r²SCAN+rVV10 run on cubic BaTiO3 [Pm-3m], (211) surface (remark: the crystal distorts in a learned potential) finished: electron affinity χ from a semilocal functional = 3.94 eV, depth of the valence band maximum below the vacuum level in semilocal DFT = 6.13 eV; vs experimental value: BaTiO3 (phase not stated): electron affinity 3.82 eV (conduction band minimum relative to vacuum)
DD-r²SCANH run on C2O6Ti [P21/c, #14] finished: offset of the lowest direct gap above the band gap computed with DD-r²SCANH = 0.15 eV
HSE06 run on SrCa3Ti4O12 [Pm] finished: magnetic moment = 0.00 μ_B/atom
r²SCAN, of the electrons alone, at long wavelengths run on perovskite LaO3Tm finished: Δn = 0.056, refractive index (RI) = 2.063
r²SCAN+rVV10 run on Lu2MgS4 thiospinel finished: mass density = 5.14 g/cm^3, energy relative to competing phases = -6 meV/atom, atomization energy per atom = 5.49 eV per atom
HSE06 run on NbO7Pr2Sc [Imma, #74] (remark: 4f levels left out) finished: calculated E_gap = 4.31 eV
HSEsol run on Cd7Cu16S8Se24Si8Sn [Cm, #8] finished: calculated SOC-corrected band gap = 1.60 eV, mass density = 5.26 g/cm^3, energy relative to competing phases = 18 meV/atom
HSE06 run on AgCuHgGeTe4 [I-4] finished: calculated E_gap = 0.48 eV
r²SCAN with independent particles and HSE06's gap, where absorption reaches 1 per μm run on Hf3GeO8 [I-42m], gap: HSE06, wavelength: 589, thickness: 500 (remark: by direct transitions alone, 0.21 eV above the indirect gap) finished: photon energy at which the absorption coefficient reaches 1 μm⁻¹ = 6.59 eV
r²SCAN, from the Fermi surface run on Cr3Ir7 [C2/m] finished: average plasma frequency ω_p = 3.84 eV
r2SCAN run on beta-MnO2 finished: rigidity modulus = 119 GPa, Young's modulus of elasticity = 309 GPa
HSE06 run on brown phase BaCuNd2O5 (remark: 4f levels left out) finished: calculated E_gap = 3.59 eV
r2SCAN run on Mn4Fe3In2 [P-1] finished: largest local moment = 3.83 μ_B, volume magnetization μ_0M = 0.00 T, abs((N_↑ − N_↓)/(N_↑ + N_↓)) at E_F = 0.00 %, energy of the lowest non-ferromagnetic order relative to the ferromagnetic state = -22 meV per magnetic atom
r²SCAN+rVV10 run on AgSbTe [Pnma, #62], elements: metals finished: minimum site-exchange energy of two unlike atoms = 0.96 eV
r²SCAN+rVV10 run on Ag3BiTe3 [R-3, #148] finished: mass density = 7.80 g/cm^3, energy relative to competing phases = 35 meV/atom, atomization energy per atom = 2.91 eV per atom
r2SCAN run on TbPd5Ga2 [I4/mmm] (remark: 4f levels left out) finished: calculated E_gap = 0.00 eV
r2SCAN run on Al4C6Zr3 [R-3m, #166], v_{Al}[0] finished: vacancy-induced change in total magnetic moment = 0.00 μ_B
HSE06 run on Ba3ZnNb2O9 [P-3m1] finished: calculated smallest valence-to-conduction band separation at the same k-point = 4.57 eV
r²SCAN+rVV10 run on AgKTe [P4/nmm, #129] finished: rigidity modulus = 13 GPa, Young's modulus of elasticity = 33 GPa
r2SCAN run on C4Nb5Zr (11-2) surface [C2/m, #12] finished: surface formation energy = 2.08 J/m^2
r2SCAN run on Sc7W12MoO48 [P1] finished: enthalpy of formation = -2.71 eV per atom
r2SCAN run on Al4Nb2Tb [I4/mmm, #139] finished: enthalpy of formation = -0.48 eV per atom
r2SCAN run on Ag6O8SSn [I41/amd, #141] finished: K_0 = 69 GPa
r²SCAN+rVV10 run on CsK4Bi4 [C2/m], (100) surface (remark: perhaps lowered by a distortion) finished: surface formation energy = 0.29 J/m^2